Task: estimate the rev-vdW-DF2 result for the transition state for diffusion of S into the Ru(0001) surface (1.7 S atoms/nm², between its most stable site on the surface and that 2.15 to 4.3 Å deep) (remark: the saddle leads to a state with a displaced host atom).
Answer: S local-mode frequency, lower of two normal to the migration path, host frozen 440 cm-1 and S vib. freq. (fixed host, higher of 2 modes ⊥ to path) 457 cm-1